Compound	Space group	Case	Functional	Remark	Result
HfC	Fm3̄m, cubic	Sc_Hf center	RPBE on r²SCAN geometries	not checked against measurements	solution energy (against bulk Sc and bulk Hf) 1.03 eV
β-Ga2O3 (C2/m) with Ce on 1.67% of the Ga sites (6.3×10²⁰ cm⁻³)	-	periodic array of neutral dopants, site beside 6 O, at the undoped r2SCAN lattice, no spin-orbit coupling	LAK on r²SCAN geometries	not checked against measurements; dopant states pin the Fermi level, so the carrier count is an estimate	mean energy of the second-lowest majority-spin Ce f level in the conduction band (above the valence band edge) 5.23 eV; bottom of the second-lowest majority-spin Ce f level in the conduction band (above the valence band edge) 5.04 eV; top of the second-lowest majority-spin Ce f level in the conduction band (above the valence band edge) 5.34 eV; filling of the second-lowest majority-spin Ce f level in the conduction band 0.0 %; share on Ce of the second-lowest majority-spin Ce f level in the conduction band 82 %
(101) surface of α-cristobalite SiO₂ with 4.9 Q³ silanols per nm²	-	reaction O-AlH2(NMe3)* + NH3 → O-AlH(NH2)(NMe3)* + H2 (co-reactant's ligand exchange; following O-H* + AlH3(NMe3) → O-AlH2(NMe3)* + H2; the grafted Al is bonded to one O of the surface), A_cell = 1.63 nm²	r²SCAN+rVV10	not checked against measurements	adsorption energy before reaction (negative if bound) -0.74 eV; reaction energy (from the separated reactants to the separated products) -0.99 eV; reaction energy (from the separated reactants to the adsorbed products, before desorption) -1.06 eV; desorption energy of the gaseous product 0.08 eV
a-In₂O₃	-	In atom (bonded to 5 O at 2.03 to 2.37 Å), defect-free quenched configuration #6	r²SCAN with semicore states	such values missed their lab check, which had only other elements; a learned potential made the glass	quadrupole coupling C_Q of ¹¹⁵In -375 MHz
one Pd-for-Al substitution 4.0 Å deep in Al₃Ta(110) with Al termination	-	-	rev-vdW-DF2	-	height of Pd above the clean surface's top atoms -3.85 Å; displacement of Pd from the lattice site 0.12 Å; distance from Pd to the nearest Al 2.73 Å; distance from Pd to the nearest Ta 2.75 Å; Bader charge of Pd -1.47 e; largest displacement of a host atom 0.16 Å
reaction Hf(CH3O)(MeCp)2(CH3)* + H* → Hf(CH3O)(MeCp)(CH3)* + MeCpH* on Hf/N-terminated HfN(100)	-	MeCpH: 1-methylcyclopentadiene	RPBE//rev-vdW-DF2	this method puts whole depositions too far uphill	reaction energy (each species adsorbed separately) -0.29 eV
NH/Ni₂Al₃(101̄1) adlayer system with Al termination	-	slab cell with a surface area of 1.21 nm²	r²SCAN+rVV10//rev-vdW-DF2	not checked against measurements; the surface itself rearranges; lies above a mixture of thinner and denser layers in rev-vdW-DF2	mean formation energy per adsorbate (11.6 per nm², against NH3(g) and H2(g)) -0.92 eV
6-layer MoS₂ with AbA BcB CaC AbA BcB AbA stacking	-	sites labeled bottom to top, uppercase for anions and lowercase for cations	DFT (LDA)	not checked against measurements	mean electrostatic potential at layer 2's atoms minus layer 1's (from the bottom) -68.9 mV; mean electrostatic potential at layer 3's atoms minus layer 2's (from the bottom) -83.3 mV; mean electrostatic potential at layer 4's atoms minus layer 3's (from the bottom) -83.2 mV; mean electrostatic potential at layer 5's atoms minus layer 4's (from the bottom) -80.6 mV; mean electrostatic potential at layer 6's atoms minus layer 5's (from the bottom) 66.3 mV